First-principles data

## tetragonal AgCd2AsI2 (space group I-4m2, No. 119), temperature: 600
PET-MAD, anharmonic (SCPH), on a structure that the potential relaxed and DFT didn't results
static frequency of the softest supercell mode at 600 K from SCPH with an MLIP: 10 1/cm
static ω of the softest cell-doubling phonon (T = 600 K, SCPH, ML potential): 15 1/cm
static SCPH frequency of the lowest zone-center optical mode at 600 K using an MLIP: 23 1/cm
static ω(Γ) of the lowest optical mode, if IR-active, at T = 600 K (SCPH, MLIP): 23 1/cm
anharmonicity measure σ including zero-point motion at 600 K from SCPH with a machine-learned potential: 0.47
mean atomic volume at 600 K by SCPH with a machine-learned force field (MLFF): 34.97 Å³/atom